Computed values

Q: What does PET-OMat-S (machine-learned potential) give for BaMg2S3 (Immm) (remark: without LO-TO splitting)?
A: The highest zone-center phonon is 330 cm⁻¹.

Q: What does MACE-MPA-0+D3(BJ) (machine-learned potential) give for Li5InO4 (C2/m) (remark: without LO-TO splitting)?
A: The highest zone-center phonon is 624 cm⁻¹.